DFT results

According to HISS, Sb_Si at a Si dangling-bond site backed by three Si atoms near the Si(001)/Si₂N₂O interface (1.0 Å into the Si from interface 2) (remark: one site in one model; shallow levels aren't counted) has a stable charge across the gap of Si of 0.00 e. According to HSE, substitutional Ti on the Si site near the Si(001) surface covered with Si₄O₅N₂ (1.5 Å into the amorphous Si4O5N2 from interface 2, at a site bonded to 1 N + 3 O) (remark: one site in one model; shallow levels aren't counted) has a stable charge across the gap of Si of 0.00 e. According to HISS, an O vacancy near the interface of SiO2 on Si(001) (0.3 Å into the Si from interface 1) (remark: one site in one model; shallow levels aren't counted) has a stable charge across the gap of Si of 0.00 e. At the TASK level, interstitial H near the Si₃N₄/Si(111) interface (0.3 Å into the Si from interface 1, bonded to 1 N at charge +1, bonded to 1 Si at charge -1) (remark: one site in one model; shallow levels aren't counted; its depth differs with its charge) shows a stable charge across the gap of Si of 1 e. At the HSE level, Sb_Si at a Si dangling-bond site backed by three Si atoms near the Si(001)/Al₂O₃ interface (0.9 Å into the Si from interface 1, the upper (001) face of Si against Al2O3) (remark: one site in one model; shallow levels aren't counted) shows a stable charge across the gap of Si of 0.00 e.